{"compound": "Ta4Nb5Pd2", "space_group": "P-1", "method": "r²SCAN", "remark": "metallic, and in good metals electrons carry most of the heat", "bulk over shear modulus": 3.36, "longitudinal sound speed [km/s]": 4.65, "transverse sound speed [km/s]": 2.15, "mean sound speed [km/s]": 2.42, "Debye temperature [K]": 278, "minimum lattice thermal conductivity [W/(m K)]": 0.74}
{"compound": "Fr5PdO2Se", "space_group": "P4/mmm", "method": "r2SCAN+rVV10", "nearest neighbours (Pd–O) [Å]": 1.93, "nearest neighbours (Fr–O) [Å]": 2.98, "nearest neighbours (Fr–Se) [Å]": 3.95}
{"compound": "ordered Mg0.75Hg0.25O", "space_group": "Pmn2_1", "method": "r²SCAN", "electron mass (along a) [m_e]": 0.31, "electron mass (along c) [m_e]": 0.34, "electron mass (along b) [m_e]": 0.37}
{"compound": "CuNpF6", "space_group": "P-1", "method": "r²SCAN", "energy of formation [eV/atom]": -3.14}
{"compound": "CsRb2BO3", "space_group": "Pmmn", "method": "r²SCAN", "nearest neighbours (B–O) [Å]": 1.39, "nearest neighbours (Rb–O) [Å]": 2.75, "nearest neighbours (Cs–O) [Å]": 3.07}
{"compound": "Ti3VCo2", "space_group": "P4/mmm", "method": "r²SCAN", "mean Bader basin volume (Ti) [Å³]": 10.9, "mean Bader basin volume (V) [Å³]": 16.8, "mean Bader basin volume (Co) [Å³]": 17.2}
{"compound": "PrAuIn", "space_group": "P-62m", "method": "r²SCAN", "absorption of a small sphere in water (400 to 700 nm) [μm²/μm³]": 13, "absorption of a small sphere in water (700 to 1350 nm) [μm²/μm³]": 4.4}
{"compound": "KNI", "space_group": "P2_1/c", "method": "r2SCAN+rVV10", "volume [Å³/atom]": 39.7}
{"compound": "BaRh5As3", "space_group": "Cmcm", "method": "r²SCAN", "states at the Fermi level [per eV per atom]": 0.45}
{"compound": "TiS2I2", "space_group": "C2/m", "method": "r2SCAN shifted to the HSE06 gap+SOC", "refractive index at long wavelengths": 2.67, "electronic permittivity": 7.12, "refractive index at 589 nm": 2.77, "birefringence at long wavelengths": 0.245, "birefringence at 589 nm": 0.381, "onset of direct absorption at 1 per μm [eV]": 1.50}
{"compound": "GdAlO3", "space_group": "R-3c", "method": "r2SCAN shifted to the HSE06 gap", "refractive index at 589 nm (across c)": 1.97, "refractive index at 589 nm (along c)": 1.93}
{"compound": "Ba2Pd4InSb3", "space_group": "P-4m2", "method": "r²SCAN", "resistivity times mean free path along worst axis [×10⁻¹⁶ Ω m²]": 38.0}
{"compound": "CaLaNi4Sn2", "space_group": "P-6m2", "method": "r²SCAN", "absorption of a small sphere in water (400 to 700 nm) [μm²/μm³]": 25, "absorption of a small sphere in water (700 to 1350 nm) [μm²/μm³]": 8.2}
{"compound": "NiPd14Au", "space_group": "Amm2", "method": "r²SCAN", "volume [Å³/atom]": 14.9}
{"compound": "Ca3AgGa2", "space_group": "P4/mmm", "method": "r²SCAN", "unscreened plasma energy of free electrons [eV]": 5.69, "least unscreened plasma energy over polarisations [eV]": 5.08, "lowest plasmon [eV]": 11.12, "plasmonic quality −ε1/ε2 at 633 nm": 1.2, "sunlight absorbed by an opaque piece [%]": 29, "daylight through a 10 nm film [%]": 45}
{"compound": "disodium rhodizonate (NaC3O3)", "method": "r²SCAN", "field gradient Vzz (Na) [×10²¹ V/m²]": -0.43, "field gradient's asymmetry (Na)": 0.39, "quadrupole coupling size (Na) [MHz]": 1.08, "highest NQR line (Na) [MHz]": 0.552}
{"compound": "FrBaNbS4", "space_group": "P2_1/m", "method": "r2SCAN+rVV10 shifted to the HSE06 gap", "refractive index at long wavelengths": 2.20, "electronic permittivity": 4.84, "refractive index at 589 nm": 2.33, "birefringence at long wavelengths": 0.086, "birefringence at 589 nm": 0.113, "Abbe number": 12}
{"compound": "CrAsO4", "space_group": "Cmmm", "method": "r2SCAN+U", "nearest neighbours (As–O) [Å]": 1.79, "nearest neighbours (Cr–O) [Å]": 1.94}
{"compound": "Sr3MoO6", "space_group": "P2_1/c", "method": "r²SCAN", "shear modulus [GPa]": 52.0, "Young's modulus [GPa]": 136, "Poisson ratio": 0.30, "density [g/cm³]": 5.14, "hydrostatic bulk modulus [GPa]": 116, "universal anisotropy index": 0.47}
{"compound": "Tl3PaBr7", "space_group": "Cm", "method": "r2SCAN+rVV10", "magnetisation [T]": 0.030}
{"compound": "Ba3SrCa2Te6", "space_group": "C2/m", "method": "r2SCAN+rVV10", "shear modulus [GPa]": 21.3, "Young's modulus [GPa]": 53.3, "Poisson ratio": 0.25, "density [g/cm³]": 4.87, "hydrostatic bulk modulus [GPa]": 35.8, "universal anisotropy index": 1.1}
{"compound": "KCr2F12", "space_group": "P-1", "method": "r2SCAN+U+rVV10", "magnetisation [T]": 0.061, "spin polarisation at Fermi level [%]": 100}
{"compound": "ScHf4N5", "space_group": "R-3m", "method": "r²SCAN", "remark": "metallic, and in good metals electrons carry most of the heat", "bulk over shear modulus": 1.59, "longitudinal sound speed [km/s]": 6.41, "transverse sound speed [km/s]": 3.75, "mean sound speed [km/s]": 4.16, "Debye temperature [K]": 548, "minimum lattice thermal conductivity [W/(m K)]": 1.5}
{"compound": "MgAu14Ge", "space_group": "Amm2", "method": "r²SCAN", "nearest neighbours (Au–Ge) [Å]": 2.82, "nearest neighbours (Mg–Au) [Å]": 2.84, "nearest neighbours (Au–Au) [Å]": 2.88}